According to WC, YScAl2 in No. 123 has a density of states within about 0.4 eV of the Fermi energy of 0.514 states/eV per atom.